First-principles data

Crystal	Symmetry	System	Theory	DOS near EF (about ±0.4 eV) [states/eV per atom]
Cu1 Mg1 Pd2	P4/mmm, tetragonal	neutral Cᵢ, 32-site supercell	hybrid DFT (HSE06)	0.218
Mg1 Rh2 Si2 Y1	C2/m, monoclinic	-	BEEF-vdW	0.460
Cu1 Pd1 Zn2	P4/mmm, tetragonal	neutral V_Pd, 32-site supercell	rev-vdW-DF2	0.317
Ca3 Co4 Si4	I4̄2m, tetragonal	Sb_Si, 1-in-12 replacement	DFT-PBEsol	0.532